AgI6Ta (#20) was studied in r2SCAN+rVV10, where its ΔEf equals -0.42 eV atom⁻¹.